Within DD-PBE0 on HSE06 geometries, substitutional Os on the Mg site (Os_Mg) in MgO (charge +2, spin 1, about D4h symmetry, nucleus: Mg with 6 O at 2.04 to 2.17 Å, 3.04 Å from the atom with the most spin, mean of 8 alike) (remark: the isotropic part lacks core polarization) is found to have an isotropic part of the ²⁵Mg hyperfine tensor of -0.88 MHz and an anisotropic ²⁵Mg hyperfine coupling constant b (A∥ = a + 2b) of -0.18 MHz.